Simulation summary

| formula | case | theory | remark | result |
|---|---|---|---|---|
| pair of neutral Li atoms in vacuum | lowest electronic state found, spin-unrestricted | scalar-relativistic MP2 | less sure, as one determinant describes the pair poorly; unlike r2SCAN's | 2M_S at R = 1.3 Å 0.00 |
| isolated system of one neutral lithium atom and one neutral platinum atom | lowest electronic state found, spin-unrestricted | scalar-relativistic r2SCAN | - | 2M_S at R = 0.4 Å 1; 2M_S at R = 0.45 Å 1; 2M_S at R = 0.5 Å 1; 2M_S at R = 0.6 Å 1; 2M_S at R = 0.7 Å 1; 2M_S at R = 0.8 Å 1 |
| an isolated pair of neutral Sr and Mo atoms | lowest electronic state found, spin-unrestricted | scalar-relativistic Hartree-Fock | unlike r2SCAN's | 2M_S at R = 0.3 Å 2; 2M_S at R = 1 Å 0.00; 2M_S at R = 1.4 Å 2; 2M_S at R = 1.5 Å 2; 2M_S at R = 1.6 Å 2; 2M_S at R = 1.8 Å 4 |
| an isolated pair of neutral Cl and Zn atoms | lowest electronic state found, spin-unrestricted | scalar-relativistic r2SCAN | - | 2M_S at R = 1.1 Å 1; 2M_S at R = 1.2 Å 1; 2M_S at R = 1.3 Å 1; 2M_S at R = 1.4 Å 1; 2M_S at R = 1.5 Å 1; 2M_S at R = 1.6 Å 1 |
| an isolated pair of neutral V and Ge atoms | lowest electronic state found, spin-unrestricted | scalar-relativistic MP2 | unlike r2SCAN's | 2M_S at R = 1 Å 3; 2M_S at R = 1.1 Å 1; 2M_S at R = 1.5 Å 1; 2M_S at R = 1.8 Å 1 |
| isolated system of one neutral krypton atom and one neutral lanthanum atom | lowest electronic state found, spin-unrestricted | scalar-relativistic CCSD(T) | unlike r2SCAN's | 2M_S at R = 1.2 Å 1; 2M_S at R = 1.6 Å 1; 2M_S at R = 3 Å 1; 2M_S at R = 3.25 Å 1; 2M_S at R = 3.5 Å 1 |
| isolated system of one neutral strontium atom and one neutral silver atom | lowest electronic state found, spin-unrestricted | scalar-relativistic r2SCAN | - | 2M_S at R = 0.3 Å 3; 2M_S at R = 0.35 Å 1; 2M_S at R = 0.45 Å 3; 2M_S at R = 0.5 Å 1; 2M_S at R = 0.6 Å 3; 2M_S at R = 0.7 Å 3 |
| isolated system of one neutral germanium atom and one neutral ruthenium atom | lowest electronic state found, spin-unrestricted | scalar-relativistic r2SCAN | - | 2M_S at R = 0.35 Å 0.00; 2M_S at R = 0.4 Å 0.00; 2M_S at R = 0.45 Å 2; 2M_S at R = 0.5 Å 2; 2M_S at R = 0.6 Å 0.00; 2M_S at R = 0.7 Å 0.00 |
| isolated system of one neutral scandium atom and one neutral hafnium atom | lowest electronic state found, spin-unrestricted | scalar-relativistic r2SCAN | - | 2M_S at R = 0.3 Å 1; 2M_S at R = 0.35 Å 1; 2M_S at R = 0.4 Å 1; 2M_S at R = 0.45 Å 1; 2M_S at R = 0.5 Å 1; 2M_S at R = 0.6 Å 1 |
| isolated system of one neutral magnesium atom and one neutral arsenic atom | lowest electronic state found, spin-unrestricted | scalar-relativistic r2SCAN | - | 2M_S at R = 0.2 Å 3; 2M_S at R = 0.25 Å 1; 2M_S at R = 0.3 Å 1; 2M_S at R = 0.35 Å 1; 2M_S at R = 0.4 Å 1; 2M_S at R = 0.45 Å 1 |
| isolated system of one neutral selenium atom and one neutral molybdenum atom | lowest electronic state found, spin-unrestricted | scalar-relativistic LDA | unlike r2SCAN's | 2M_S at R = 0.3 Å 2; 2M_S at R = 1.4 Å 2; 2M_S at R = 1.5 Å 2; 2M_S at R = 1.6 Å 2; 2M_S at R = 1.8 Å 2 |
| an isolated pair of neutral H and Hf atoms | lowest electronic state found, spin-unrestricted | scalar-relativistic r2SCAN | spin-contaminated, so the true ground state's may differ | 2M_S at R = 0.35 Å 3; 2M_S at R = 0.4 Å 3; 2M_S at R = 0.45 Å 3; 2M_S at R = 0.9 Å 1; 2M_S at R = 1 Å 1; 2M_S at R = 1.1 Å 1 |